First-principles data

Q: What does GGA-PBEsol give for Mg5MnPt6 (Immm)?
A: The formation enthalpy is -0.73 eV atom⁻¹.